Formula  Space group  System  Functional  Remark  Defect formation energy [eV]
ZnBa3Sb2O9  P6_3/mmc, #194  neutral Zn vacancy, Zn-rich limit  r²SCAN  -  6.8
chalcopyrite ZnSiP2  I-42d, #122  neutral Zn vacancy, Zn-rich limit  r²SCAN  -  3.6
Ca5Si2N6  C2/m  neutral Si vacancy, site 4i at 0.35 0 0.93, Si-rich  r²SCAN  -  7.2
fluorite-type In2Au  -  neutral Au vacancy, Au-rich limit  r²SCAN  -  1.3
ordered ZnSe0.25S0.75  P-43m, #215  neutral Se vacancy, Se-rich limit  r²SCAN  -  3.9
VO2  P4/ncc  neutral V vacancy, V-rich  r2SCAN+U  -  6.0
luzonite Ga0.75Al0.25As  P-43m, #215  neutral As vacancy, As-rich limit  r²SCAN  -  4.0
β-BaP2O6  -  neutral P vacancy, Wyckoff 4a, (x, y, z) = (0.04, 0.32, 0.65), P-rich chemical potentials  r²SCAN  -  10.0
LaOS  Cmce, #64  neutral O vacancy, O-rich limit  r²SCAN  -  6.8
WSeS  P-3m1, #164  neutral W vacancy, 2d (1/3, 2/3, z) with z = 0.63, W-rich chemical potentials  r2SCAN+rVV10  -  5.6
Zn7Nb6  R-3m, #166  neutral Zn vacancy, Wyckoff 3a, (x, y, z) = (0, 0, 0), Zn-rich chemical potentials  r²SCAN  -  2.3
ordered Mg0.5Cd0.5GeP2  I-4, #82  neutral Ge vacancy, Wyckoff position 2b (0, 0, 0.5), in the Ge-rich limit  r²SCAN  ends as P on Ge's site beside a vacancy of P  1.9
Zn4AuCa2Si3  P-4m2, #115  neutral Ca vacancy, Ca-rich limit  r²SCAN  -  3.1
ZrBa2S4  I4/mmm, #139  neutral Ba vacancy, Ba-rich limit  r2SCAN+rVV10  -  6.9
SrRu2O8  R-3  neutral Sr vacancy, Sr-rich  r²SCAN  -  7.9
HfAg2F6  P-62m, #189  neutral Ag vacancy, Ag-rich limit  r²SCAN  -  1.6